DFT results

[PBEsol ΔSCF on r2SCAN+rVV10 geometries] pristine α-Al2O3(0001), surface Al atom (bonded to 3 O, and to Cl of the adsorbate; 0.3 Å above the adsorbate-free surface's top heavy atom) beside reacted GeCl4 (split into Cl3Ge (on Al and O) and Cl (on Al)), adsorbed at a surface density of 0.73 × 10¹⁴ per cm² (remark: its lab check passed, but had no case like this; other products may be lower): aluminum 2p3/2 core-electron binding energy shift (ΔCEBE) from the same level in the substrate = 0.26 eV